Task: estimate the PBEsol result for C randomly substituted for Si in cobalt disilicide (CoSi2) in Fm-3m, no. 225 (concentration 18% on the silicon sublattice, 12.1 per 100 sites overall) (remark: the lattice partly rebuilt itself on relaxing; not fully relaxed).
Answer: root-mean-square displacement of the atoms from their lattice sites 0.47 Å and largest principal strain against the perfect crystal at equal volume (in any cell, uncertain by up to 2 points) 2.5 %

Task: estimate the PBEsol result for Si lattice sites left vacant at random in tantalum disilicide (TaSi2) in P6222, no. 180 (concentration 18% on the silicon sublattice, 12.2 per 100 sites overall).
Answer: root-mean-square displacement of the atoms from their lattice sites 0.27 Å and largest principal strain against the perfect crystal at equal volume (in any cell, uncertain by up to 2 points) 0.8 %

Q: What does PBEsol give for a random distribution of interstitial nitrogen in tungsten (W) in Im-3m, no. 229 (3.0 for every 100 atomic sites of the perfect crystal)?
A: The root-mean-square displacement of the atoms from their lattice sites is 0.10 Å, the largest principal strain against the perfect crystal at equal volume (in any cell, uncertain by up to 2 points) is 1.2 % and the mean number of W neighbors of an interstitial is 6.

Q: What does PBEsol give for antisite mixing between the sublattices of pentamolybdenum trisilicide (Mo5Si3) in I4/mcm, no. 140 (degree of long-range order η = 0.76, 1 for perfect order, 0 for a random alloy)?
A: The root-mean-square displacement of the atoms from their lattice sites is 0.17 Å and the largest principal strain against the perfect crystal at equal volume (in any cell, uncertain by up to 2 points) is 1.0 %.

Q: What does PBEsol give for Si lattice sites left vacant at random in cobalt monosilicide (CoSi) in P213, no. 198 (6% Si-site defects, equivalent to 3.1 in every 100 lattice sites, spins initialized ferromagnetically)?
A: The root-mean-square displacement of the atoms from their lattice sites is 0.08 Å and the largest principal strain against the perfect crystal at equal volume (in any cell, uncertain by up to 2 points) is 0.1 %.

Q: What does PBEsol give for C lattice sites left vacant at random in tantalum monocarbide (TaC) in Fm-3m, no. 225 (concentration 6% on the carbon sublattice, 2.9 per 100 sites overall)?
A: The root-mean-square displacement of the atoms from their lattice sites is 0.03 Å and the largest principal strain against the perfect crystal at equal volume (in any cell, uncertain by up to 2 points) is 0.1 %.

Task: estimate the PBEsol result for Cl randomly substituted for N in ditantalum nitride (Ta2N) in P-3m1, no. 164 (concentration 36% on the nitrogen sublattice, 12.1 per 100 sites overall) (remark: the lattice partly rebuilt itself on relaxing; a cell changed shape, which a film might not allow; not fully relaxed).
Answer: root-mean-square displacement of the atoms from their lattice sites 0.60 Å and largest principal strain against the perfect crystal at equal volume (in any cell, uncertain by up to 2 points) 16.0 %

Q: What does PBEsol give for randomly placed Si atoms on Mo sites in MoSi2 in I4/mmm (5.8 per 100 lattice sites, or 17% of the Mo sites)?
A: The root-mean-square displacement of the atoms from their lattice sites is 0.14 Å and the largest principal strain against the perfect crystal at equal volume (in any cell, uncertain by up to 2 points) is 1.1 %.

Q: What does PBEsol give for Rh randomly substituted for Al in rhodium aluminide (RhAl) in Pm-3m, no. 221 (concentration 6% on the aluminum sublattice, 2.8 per 100 sites overall)?
A: The root-mean-square displacement of the atoms from their lattice sites is 0.05 Å and the largest principal strain against the perfect crystal at equal volume (in any cell, uncertain by up to 2 points) is 0.4 %.

Q: What does PBEsol give for Al randomly substituted for Hf in hafnium mononitride (HfN) in Fm-3m, no. 225 (concentration 12% on the hafnium sublattice, 5.8 per 100 sites overall)?
A: The root-mean-square displacement of the atoms from their lattice sites is 0.08 Å and the largest principal strain against the perfect crystal at equal volume (in any cell, uncertain by up to 2 points) is 0.2 %.

Task: estimate the PBEsol result for Ti randomly substituted for Si in titanium monosilicide (TiSi) in Pnma, no. 62 (concentration 12% on the silicon sublattice, 6.2 per 100 sites overall).
Answer: root-mean-square displacement of the atoms from their lattice sites 0.15 Å and largest principal strain against the perfect crystal at equal volume (in any cell, uncertain by up to 2 points) 2.9 %

Q: What does PBEsol give for P randomly substituted for Ta in tantalum metal (Ta) in Im-3m, no. 229 (12.0 for every 100 atomic sites of the perfect crystal) (remark: the lattice partly rebuilt itself on relaxing)?
A: The root-mean-square displacement of the atoms from their lattice sites is 0.42 Å and the largest principal strain against the perfect crystal at equal volume (in any cell, uncertain by up to 2 points) is 2.5 %.

Task: estimate the PBEsol result for Si randomly substituted for Rh in rhodium silicide (RhSi) in Pnma, no. 62 (concentration 12% on the rhodium sublattice, 6.0 per 100 sites overall) (remark: a cell changed shape, which a film might not allow).
Answer: root-mean-square displacement of the atoms from their lattice sites 0.17 Å and largest principal strain against the perfect crystal at equal volume (in any cell, uncertain by up to 2 points) 9.3 %

Task: estimate the PBEsol result for V lattice sites left vacant at random in vanadium disilicide (VSi2) in P6222, no. 180 (concentration 17% on the vanadium sublattice, 5.8 per 100 sites overall).
Answer: root-mean-square displacement of the atoms from their lattice sites 0.08 Å and largest principal strain against the perfect crystal at equal volume (in any cell, uncertain by up to 2 points) 0.4 %

Q: What does PBEsol give for Ti lattice sites left vacant at random in titanium disilicide (TiSi2) in Cmcm, no. 63 (concentration 18% on the titanium sublattice, 6.1 per 100 sites overall)?
A: The root-mean-square displacement of the atoms from their lattice sites is 0.12 Å and the largest principal strain against the perfect crystal at equal volume (in any cell, uncertain by up to 2 points) is 0.9 %.

Q: What does PBEsol give for Al randomly substituted for Mo in dimolybdenum nitride (Mo2N) in I41/amd, no. 141 (concentration 18% on the molybdenum sublattice, 12.0 per 100 sites overall) (remark: the perfect host distorts too; even the perfect host changes shape in PBEsol, so it may not keep this structure)?
A: The root-mean-square displacement of the atoms from their lattice sites is 0.09 Å and the largest principal strain against the perfect crystal at equal volume (in any cell, uncertain by up to 2 points) is 2.7 %.

Task: estimate the PBEsol result for Ni randomly substituted for Si in nickel monosilicide (NiSi) in Pnma, no. 62 (concentration 24% on the silicon sublattice, 12.0 per 100 sites overall) (remark: the lattice partly rebuilt itself on relaxing; a cell changed shape, which a film might not allow).
Answer: root-mean-square displacement of the atoms from their lattice sites 0.61 Å and largest principal strain against the perfect crystal at equal volume (in any cell, uncertain by up to 2 points) 25.8 %

Task: estimate the PBEsol result for C lattice sites left vacant at random in titanium monocarbide (TiC) in Fm-3m, no. 225 (concentration 12% on the carbon sublattice, 5.8 per 100 sites overall).
Answer: root-mean-square displacement of the atoms from their lattice sites 0.06 Å and largest principal strain against the perfect crystal at equal volume (in any cell, uncertain by up to 2 points) 0.2 %

Q: What does PBEsol give for W randomly substituted for Al in intermetallic Al5W in P6322, no. 182 (concentration 8% on the aluminum sublattice, 6.2 per 100 sites overall)?
A: The root-mean-square displacement of the atoms from their lattice sites is 0.08 Å and the largest principal strain against the perfect crystal at equal volume (in any cell, uncertain by up to 2 points) is 1.0 %.

Task: estimate the PBEsol result for P randomly substituted for Ir in iridium (Ir) in Fm-3m, no. 225 (12.0 for every 100 atomic sites of the perfect crystal) (remark: many defects may have changed form on relaxing; not fully relaxed).
Answer: root-mean-square displacement of the atoms from their lattice sites 0.31 Å and largest principal strain against the perfect crystal at equal volume (in any cell, uncertain by up to 2 points) 0.8 %

Task: estimate the PBEsol result for Al randomly substituted for Pt in intermetallic Pt2Al3 in P-3m1, no. 164 (concentration 15% on the platinum sublattice, 6.0 per 100 sites overall).
Answer: root-mean-square displacement of the atoms from their lattice sites 0.16 Å and largest principal strain against the perfect crystal at equal volume (in any cell, uncertain by up to 2 points) 1.1 %

Q: What does PBEsol give for Al randomly substituted for Ru in ruthenium aluminide (RuAl) in Pm-3m, no. 221 (concentration 24% on the ruthenium sublattice, 11.8 per 100 sites overall)?
A: The root-mean-square displacement of the atoms from their lattice sites is 0.16 Å and the largest principal strain against the perfect crystal at equal volume (in any cell, uncertain by up to 2 points) is 0.7 %.

Task: estimate the PBEsol result for antisite mixing between the sublattices of nickel disilicide (NiSi2) in Fm-3m, no. 225 (degree of long-range order η = 0.50, 1 for perfect order, 0 for a random alloy) (remark: a cell changed shape, which a film might not allow; not fully relaxed).
Answer: root-mean-square displacement of the atoms from their lattice sites 0.39 Å and largest principal strain against the perfect crystal at equal volume (in any cell, uncertain by up to 2 points) 4.8 %

Task: estimate the PBEsol result for randomly placed C atoms on N sites in ZrN in Fm-3m (5.8 per 100 lattice sites, or 12% of the N sites).
Answer: root-mean-square displacement of the atoms from their lattice sites 0.02 Å and largest principal strain against the perfect crystal at equal volume (in any cell, uncertain by up to 2 points) 0.2 %

Task: estimate the PBEsol result for Cl randomly substituted for N in tantalum mononitride (TaN) in P-6m2, no. 187 (concentration 6% on the nitrogen sublattice, 2.9 per 100 sites overall).
Answer: root-mean-square displacement of the atoms from their lattice sites 0.05 Å and largest principal strain against the perfect crystal at equal volume (in any cell, uncertain by up to 2 points) 0.1 %

Q: What does PBEsol give for a random distribution of interstitial carbon in molybdenum (Mo) in Im-3m, no. 229 (12.0 for every 100 atomic sites of the perfect crystal)?
A: The root-mean-square displacement of the atoms from their lattice sites is 0.23 Å, the largest principal strain against the perfect crystal at equal volume (in any cell, uncertain by up to 2 points) is 1.8 % and the mean number of Mo neighbors of an interstitial is 6.

Q: What does PBEsol give for Si lattice sites left vacant at random in diplatinum silicide (Pt2Si) in I4/mmm, no. 139 (concentration 18% on the silicon sublattice, 6.1 per 100 sites overall) (remark: even the perfect host changes shape in PBEsol, so it may not keep this structure)?
A: The root-mean-square displacement of the atoms from their lattice sites is 0.09 Å and the largest principal strain against the perfect crystal at equal volume (in any cell, uncertain by up to 2 points) is 0.9 %.

Task: estimate the PBEsol result for randomly placed Ni vacancies in Ni2Al3 in P-3m1 (12.0 per 100 lattice sites, or 30% of the Ni sites).
Answer: root-mean-square displacement of the atoms from their lattice sites 0.10 Å and largest principal strain against the perfect crystal at equal volume (in any cell, uncertain by up to 2 points) 0.3 %

Q: What does PBEsol give for randomly placed interstitial O atoms in IrSi in Pnma (12.0 per 100 lattice sites) (remark: part may come from the host's own distortion; a cell changed shape, which a film might not allow)?
A: The root-mean-square displacement of the atoms from their lattice sites is 0.30 Å, the largest principal strain against the perfect crystal at equal volume (in any cell, uncertain by up to 2 points) is 3.8 %, the mean number of Si neighbors of an interstitial is 1.4 and the mean number of Ir neighbors of an interstitial is 2.9.

Task: estimate the PBEsol result for Si randomly substituted for Cu in copper (Cu) in Fm-3m, no. 225 (2.9 for every 100 atomic sites of the perfect crystal).
Answer: root-mean-square displacement of the atoms from their lattice sites 0.02 Å and largest principal strain against the perfect crystal at equal volume (in any cell, uncertain by up to 2 points) 0.4 %

Task: estimate the PBEsol result for antisite mixing between the sublattices of intermetallic IrAl in Pm-3m, no. 221 (degree of long-range order η = 0.51, 1 for perfect order, 0 for a random alloy) (remark: the lattice partly rebuilt itself on relaxing; a cell changed shape, which a film might not allow; not fully relaxed).
Answer: root-mean-square displacement of the atoms from their lattice sites 0.39 Å and largest principal strain against the perfect crystal at equal volume (in any cell, uncertain by up to 2 points) 10.6 %

Q: What does PBEsol give for randomly placed interstitial N atoms in Rh in Fm-3m (12.0 per 100 lattice sites)?
A: The root-mean-square displacement of the atoms from their lattice sites is 0.11 Å, the largest principal strain against the perfect crystal at equal volume (in any cell, uncertain by up to 2 points) is 0.4 % and the mean number of Rh neighbors of an interstitial is 5.9.